* orthorhombic Na4 O8 S1 Se1 in F222, orthorhombic, -3.6% [100] uniaxial strain: PET-OMat-S (machine-learned potential) energy relative to the unstrained cell 3.420 meV/atom, uniaxial stress, positive in tension -2.283 GPa
* MoTe2, sheet, -0.5% biaxial strain in its plane: Stillinger-Weber (force field) energy relative to the unstrained cell 0.580 meV/atom, mean in-plane stress, positive in tension -0.525 N/m